Simulation summary

formula & symmetry & system & functional & remark & result \\
\hline
one nitrogen atom incorporated on the titanium sublattice of C54-type TiSi$_2$ at 1.0 Å below the silicon-terminated (111) face & - & c > b > a cell setting, N does not stay on the site when relaxed & rev-vdW-DF2 & this method missed its lab check on pure metals; the clean surface is partly reconstructed & E$_{subst}$ for N replacing Ti, with μ(N) = E(NH$_3$, gas) − (3/2)E(H$_2$, gas) and μ(Ti) = E(solid Ti) per atom 2.14 eV; energy change on moving the impurity to this site from an equivalent site 4.7 Å below the surface -2.11 eV \\
α-cristobalite SiO2(101) with 4.9 single silanols per nm² & - & band of the bend of OH bonded to Si (the 3rd highest in wavenumber of 3 such; 3 modes per cell) at the reacting site after the step O-H* + Si(nPr)(OMe)3 → O-Si(nPr)(OMe)2* + MeOH, 1.6 nm² cell & r2SCAN+rVV10 & such values missed their lab check in r2SCAN+rVV10; the product may have lower forms & intensity-weighted band center in the harmonic approximation 922 cm-1; harmonic vibrational frequency upon H-to-D isotopic substitution 674 cm-1 \\
TiN(111):NH (one NH in each N site of the next layer to grow) & - & bis(ethylcyclopentadienyl)ruthenium adsorbed, surface cell area 0.93 nm², p = 10 Pa & transition-state theory on rev-vdW-DF2//r2SCAN+rVV10 & not checked against measurements & log10 of the equilibrium site occupancy (fraction of sites) by the intact molecule at 250 °C, neglecting reactions -5.8 \\
neutral Sc atom interacting with a neutral Pb atom in vacuum & - & lowest-energy electronic solution found, head-on encounter, energy as E$_{CM}$ & scalar-relativistic PBE0 & not checked against measurements; lacks spin-orbit coupling, which matters here & distance of closest approach at 1 eV 2.142 angstrom; distance of closest approach at 3 eV 1.986 angstrom; distance of closest approach at 10 eV 1.744 angstrom; distance of closest approach at 30 eV 1.480 angstrom; distance of closest approach at 100 eV 1.165 angstrom \\
clean MgO(100) & - & C atom (bonded to 3 H and N; one of 4 alike) of intact adsorbed Zr(NEtMe)4, adsorption density 0.71 nm⁻² & r2SCAN+rVV10 & - & shortest C–H bond length 1.09 angstrom; longest C-H bond distance 1.10 angstrom; interatomic distance between bonded C and N atoms 1.46 angstrom; height along the surface normal, measured from the adsorbate-free slab's topmost heavy atom 3.0 angstrom \\
neutral Si atom interacting with a neutral Au atom in vacuum & - & lowest-energy state found, ratio of the interatomic potential to the unscreened nuclear repulsion & scalar-relativistic r2SCAN & not checked against measurements & Coulomb screening factor for atoms 2 Å apart -0.000366 \\
all-amorphous HfO$_2$-on-Al$_2$O$_3$ stack & - & Al atom (bonded to 3 O at 1.83 to 1.87 Å and 1 Hf at 3.09 Å; 1.5 Å from the defect's centre; 1.1 Å into the amorphous Al2O3 from the interface) at an O vacancy (charge -2; 0.5 Å into the amorphous Al2O3 from the interface) in a stack & PBEsol ΔSCF on HSE06 geometries & atoms' shifts narrowly missed their lab check; one small model of the interface; the frozen core made Al's shifts 12% off in test molecules & Al 2p core-level shift relative to the same atom in the defect-free structure -1.25 eV; initial-state term of ΔE$_B$(Al 2p) relative to the same atom in the defect-free model -0.53 eV; final-state (screening) contribution to the Al 2p binding energy shift relative to the same atom in the defect-free structure -0.72 eV \\
bare Cu(111) & - & surface Cu atom (bonded to 9 Cu, and to O of the adsorbate; 0.1 Å above the adsorbate-free surface's top heavy atom; one of 4 alike) beside intact adsorbed O2, coverage 1.14 per nm² & RPBE ΔSCF on r2SCAN+rVV10 geometries & - & Cu 2p3/2 binding energy (referenced to the Fermi level, calibrated to one measured line) 932.36 eV; ΔE$_B$(Cu 2p3/2) relative to the substrate line -0.45 eV \\
underdense amorphous InGaZnO$_4$ of density 5.24 g/cm³ & - & Ga atom (bonded to 4 O; 3.30 Å from the defect) at interstitial H (charge +1; as a hydroxyl; nearest metals Zn at 2.5 Å, Zn at 2.5 Å, In at 2.8 Å, In at 2.8 Å and Ga at 2.9 Å) & HSE06 on r2SCAN geometries & such values missed their lab check; a learned potential made the glass; includes a lasting rearrangement of the glass & ⁷¹Ga NMR quadrupolar coupling parameter C_Q 17.8 MHz \\
Si(100)-(2×1) with 0.5 ML OH and 0.5 ML H (one of each on every dimer, OH all on one side of the row) & - & band of the rock of CH3 bonded to C (mixed with the skeletal bend at N bonded to two C and Hf; skeletal bend at Hf bonded to three N and O; the 3rd highest in wavenumber of 3 such; one mode per cell) at the reacting site after the step O-H* + Hf(NEtMe)4 → O-Hf(NEtMe)3* + HNEtMe, cell covering 1.2 square nanometres & PBEsol & the product may have lower forms & harmonic wavenumber 430 cm-1 \\
gallium arsenide & - & gallium-site phosphorus, lowest-energy configuration for each charge state & HSE06 & - & formation enthalpy change ΔH$_f$ of the defect (q = +2, E$_F$ = E$_{VBM}$) at -1.5% hydrostatic volumetric strain 3 meV; formation enthalpy change ΔH$_f$ of the defect (q = +2, E$_F$ = E$_{VBM}$) at +1.5% hydrostatic volumetric strain -3 meV; ΔE$_f$ at -2% biaxial strain in the (001) plane, lowest-energy defect orientation, q = +2, E$_F$ = E$_{VBM}$ 161 meV; ΔE$_f$ at +2% biaxial strain in the (001) plane, lowest-energy defect orientation, q = +2, E$_F$ = E$_{VBM}$ 266 meV; ΔE$_{form}$ (-1% strain, uniaxial stress ∥ [110], q = +2, E$_F$ at VBM, most stable orientation) 119 meV; ΔE$_{form}$ (+1% strain, uniaxial stress ∥ [110], q = +2, E$_F$ at VBM, most stable orientation) 66 meV \\
bare W(110) & - & inhibitor layer of benzenethiol (bound by PhSH → C6H5* + S* + ½ H2), 1.48 nm² cell, 0.7 molecules per nm² & r2SCAN+rVV10 & the first product reacted further; this form may be reached only by further steps & average carbon–tungsten distance for the bonds that attach the adsorbate to the surface 2.36 angstrom; average Bader partial charge of the largest surface-bound fragment of a molecule -1.24 e; Δμ$_z$ of the cell relative to the uninhibited surface, with z along the outward normal and positive meaning positive end outward 0.40 e Å \\
polar o-phase (Pca21) HfO$_2$ (011) film with 8 layers of metal ions and vacuum on both sides & - & 37 Å² surface cell with 1 O chemisorbed on each side in a peroxide configuration, polar along [001] & r2SCAN+rVV10 & not checked against measurements; it may have no barrier to the lower form; only metastable & ⟨M–O⟩ bond length of 3-coordinated O at the positive polar (P⁺) termination 2.12 angstrom; mean net Bader charge of O coordinated to 3 metal atoms at the positive polar face -1.31 e; mean bond length of peroxide O bound to 2 cations (at the polarization's positive face) 2.22 Å; mean Bader charge of peroxide O bound to 2 cations (at the polarization's positive face) -0.69 e \\
Hf-doped BaTiO$_3$ perovskite (3 Hf replacing Ti per 8 f.u.) & - & one fully relaxed SQS supercell, Cm symmetry, a$_{pc}$ ≤ b$_{pc}$ ≤ c$_{pc}$ & LDA & not checked against measurements & a 3.995 angstrom; b 4.041 angstrom; unit-cell edge length c 4.041 angstrom; V$_f$.u. 65.23 Å^3; ⟨B–X–B⟩ angle (B = octahedral cation, X = bridging anion) 174.6 °; largest departure of a unit-cell angle from 90° 0.2 ° \\
rhodium & Fm$\bar{3}$m & substitutional S solute on the Rh site at a coherent (111) twin boundary & r2SCAN & not checked against measurements; a lower structure may be missing & segregation energy at the site closest to the fault plane (negative = bound) -0.094 eV \\
β-Si3N4(0001) with 6.0 NH2 and 6.0 NH per nm² & - & reaction N-H* + SiH2Cl2 → N-SiHCl2* + H2 (first ligand exchange), 1.50 nm² cell & HSE06-D3(BJ)//r2SCAN+rVV10 with a CCSD(T) cluster correction & not checked against measurements; other bonds change too & overall reaction energy ΔE (isolated reactants → isolated products) -1.10 eV; relative energy of the adsorbed product state before desorption (separated reactants = 0) -1.18 eV; volatile by-product desorption energy 0.07 eV \\
ordered In$_{0.75}$Al$_{0.25}$As & P$\bar{4}$3m & indium-site chromium, alloy with ordered site occupancies & r2SCAN+rVV10 & - & Bader charge of the Cr atom in charge state +1 1.04 e; Bader charge of the Cr atom in charge state 0 1.04 e; Bader charge of the Cr atom in charge state -1 0.95 e \\
gaseous SiHCl2 & - & name: dichlorosilyl radical & B2GP-PLYP-D3(BJ)//ωB97X-D3(BJ) & not checked against measurements & VIE 8.92 eV; electron affinity at the fixed neutral geometry 1.36 eV; negative-ion vertical detachment energy 2.99 eV \\
polar orthorhombic (Pca21) Hf0.5Zr0.5O2 with La on 6.25% of the cation sites and compensating vacancies on 1.56% of the O sites & - & (001) film at -3% biaxial strain, one quasi-random Hf15Zr15La2O63 cell, uniform polarization reversal through the tetragonal structure & r2SCAN+rVV10 & not checked against measurements; the tetragonal structure is distorted & activation barrier for ferroelectric switching 67.6 meV per formula unit; total energy change on polarization reversal with the dopant configuration frozen 53.9 meV per formula unit; c-axis spontaneous polarization, half the polarization change on switching 54.4 μC cm⁻² \\
(2×2)-O_fcc/Ir(111) at θ_O = 0.25 & - & surface Ir atom (bonded to H and 9 Ir; 1.2 Å below the adsorbate-free surface's top heavy atom) beside reacted HCl (split into Cl (on Ir) and H (on Ir)), adsorption density 0.98 nm⁻² & r2SCAN+rVV10 & other products may be lower & interatomic distance between bonded Ir and H atoms 1.58 angstrom; d$_{min}$(Ir–Ir) 2.70 angstrom; largest bond length d(Ir–Ir) 2.73 angstrom \\
gas-phase dissociative electron attachment e⁻ + Zr(OEt) → Zr + OEt⁻ & - & - & B2GP-PLYP-D3(BJ)//ωB97X-D3(BJ) & not checked against measurements; spin-contaminated; an atom's spin-orbit lowering may be too small & E$_{th}$ (thermochemical, 0 K) 3.23 eV \\
C & Fd-3m & Ir on C's site, in its lowest form at each charge & HSE06 & - & minimum principal component of the elastic dipole tensor for q = 0 (positive = expansive) 36.5 eV; intermediate eigenvalue of the elastic dipole tensor in charge state 0 (positive for lattice expansion) 36.5 eV; maximum eigenvalue of the elastic dipole tensor P$_{ij}$ for q = 0 (positive = expansive) 47.3 eV \\
aqueous conversion of [Si(C3H2O4)(C3H3O4)(OH)(H2O)2] (octahedral, singlet, ligand bound by 3 carboxyl O, protonated at carboxyl O) to [Si(C3H3O4)2(OH)2] (tetrahedral, singlet, ligand bound by 2 carboxyl O, protonated at carboxyl O ×2) & - & balanced by liquid water; ligand, in any protonation state: malonate & r2SCAN-D4/SMD//B3LYP-D4 with no outer waters & not checked against measurements & standard ΔG at 25 °C -10.3 kJ/mol \\
β-Ga2O3 & C2/m & Ni on Ga's site, octahedral Ga site, charge -1, 2 unpaired electrons, no free-carrier scattering, 1e20 defects/cm³ & HSE06 (partly with r2SCAN force constants) + T-matrix and Boltzmann transport & the same calculation in r2SCAN missed its lab check on dopants that give free carriers; the defect's scattering is probably a little low; leaves out scattering by the defect's spin or reorientation & mean defect scattering rate of 1.5 THz phonons 0.19 ns⁻¹; mean defect scattering rate of 2 THz phonons 0.76 ns⁻¹; mean defect scattering rate of 3 THz phonons 3.3 ns⁻¹; mean defect scattering rate of 4 THz phonons 17 ns⁻¹; mean defect scattering rate of 6 THz phonons 27 ns⁻¹ \\
t-phase HfO$_2$ (P42/nmc) with 12.5% Nd (cation-site basis) and 3.12% compensating O vacancies (O-site basis) & - & σ = 0, single SQS configuration, Hf$_{28}$Nd$_4$O$_{62}$ & r2SCAN+rVV10 & not checked against measurements; the tetragonal cell is distorted, and is tetragonal only on average & shortest pseudocubic lattice parameter 5.112 angstrom; second-longest pseudocubic lattice parameter 5.120 angstrom; maximum pseudocubic lattice parameter 5.171 angstrom \\
monoclinic ZrO2 & P21/c & Fe on Zr's site, in its lowest form at each charge & HSE06 & the supercell may bias an open shell's anisotropy; not checked against measurements & lowest principal elastic dipole moment at charge -1 and E$_F$ = E$_v$ (positive sign: defect expands the lattice) -6.8 eV; intermediate principal value of the elastic dipole tensor (positive = expansive) for charge state -1, Fermi level at the VBM -3.8 eV; most positive principal value of the elastic dipole tensor for charge state -1, Fermi level pinned at the VBM (positive for an expansive defect) -0.3 eV \\
4H-silicon carbide & - & carbon-site selenium, lowest-energy configuration for each charge state & HSE06 & not checked against measurements & formation enthalpy change ΔH$_f$ of the defect (q = +1, E$_F$ = E$_{VBM}$) at -1.5% hydrostatic volumetric strain 304 meV; formation enthalpy change ΔH$_f$ of the defect (q = +1, E$_F$ = E$_{VBM}$) at +1.5% hydrostatic volumetric strain -297 meV; formation enthalpy change of the defect in charge state +1 with -2% equibiaxial strain in the (001) plane, Fermi energy at the valence-band edge 826 meV; formation enthalpy change of the defect in charge state +1 with +2% equibiaxial strain in the (001) plane, Fermi energy at the valence-band edge -648 meV; ΔE$_{form}$ (-1% strain, uniaxial stress ∥ [100], q = +1, E$_F$ at VBM, most stable orientation) 204 meV; ΔE$_{form}$ (+1% strain, uniaxial stress ∥ [100], q = +1, E$_F$ at VBM, most stable orientation) -120 meV \\
otherwise uncovered Si$_{0.5}$Ge$_{0.5}$(001)-2×1, commensurate with the silicon lattice at −2.0% strain & - & reaction Cl* + H* → HCl(g) (recombinative desorption) at neighbouring atoms of two dimers in one row (Ge-Cl and Ge-H), cell cross-section 2.36 nm² parallel to the surface & r2SCAN+rVV10 & one random arrangement of the alloy; the saddle may be that of another motion & transition-state interatomic distance of the Cl–H bond made in the reaction 1.29 angstrom; d(Ge–H) at the TS (bond cleaved) 3.47 angstrom; d(Ge–Cl) at the TS (bond cleaved) 2.85 angstrom; lower bound on the imaginary frequency of the transition state 221 cm-1 \\
ZrO$_2$:Ti (Pca2₁, Ti on 12.5% of cation sites) & - & cell relaxed to zero stress, single Zr$_{28}$Ti$_4$O$_{64}$ SQS, all units switched together via the tetragonal structure & PBEsol & the same calculation in r2SCAN+rVV10 missed its lab check; real films switch at far lower fields & forward-switching intrinsic E$_c$, from the steepest gradient of the energy–polarization path 8.4 MV/cm; theoretical intrinsic coercivity from the steepest slope of the polarization-reversal path, backward 11.2 MV/cm \\
OsSc$_3$C$_4$ & C2/m & r2SCAN-relaxed structure, b < c < a & HSE06 + Boltzmann transport with a constant mean free path & not checked against measurements & transverse orbital magnetoresistance Δρ/ρ at Bλ = 100 T nm (averaged over three axes) 1.9 %; transverse orbital magnetoresistance Δρ/ρ at Bλ = 1000 T nm (averaged over three axes) 52 %; relative resistivity change from orbital motion in a longitudinal magnetic field, averaged over three axes at Bℓ = 100 T nm 1.1 %; relative resistivity change from orbital motion in a longitudinal magnetic field, averaged over three axes at Bℓ = 1000 T nm 20 % \\
4-atom Al cluster on a free-standing MoS$_2$ monolayer with 1/16 of the top-layer S atoms removed & - & no reaction with the surface & RPA@PBEsol//r2SCAN+rVV10 & the flat form isn't level; not checked against measurements; its convergence wasn't tested & energy of the heaped or upright form less the flat-lying form -0.33 eV \\
pristine Mo(110) & - & full inhibitor layer of butyltrihydroxysilane (bound by Si(nBu)(OH)3 → SiC4H11O3* + ½ H2), surface cell area 1.54 nm², 5.2 molecules nm⁻² & optB88-vdW//r2SCAN+rVV10 & r2SCAN+rVV10 missed its lab check on layers' densities and losses; its electronic state is in doubt & layer-averaged reaction energy per molecule -2.64 eV \\